Simulation summary

Si: silicon with 1 B and 2 O added, and 2 Si removed, in charge state −1, structure ff365e / r2SCAN / energy relative to the initial configuration: -1.76 eV